DFT results

Compound & System & Method & Remark & Oxygen-17 quadrupolar coupling C_Q [MHz] \\
\hline
a-InGaZnO$_{4}$ obtained at a quenching rate of 3 K ps⁻¹ & O atom (bonded to 2 Ga and 1 Zn; 2.70 Å from the defect) at interstitial H (charge +1; as a hydroxyl; nearest metals Zn at 2.4 Å, Zn at 2.5 Å, In at 2.7 Å, Ga at 2.7 Å and Zn at 2.8 Å) & LAK on r2SCAN geometries & such values missed their lab check; a learned potential made the glass; includes a lasting rearrangement of the glass & 5.25 \\